* Ga5Al3N8 [Cm]: RPBE conduction-band effective mass 0.22 mₑ
* Ge$_4$S$_2$SeTe [Pm, #6], +1% biaxial strain in the (001) plane: rev-vdW-DF2 conduction-band effective mass 0.17 mₑ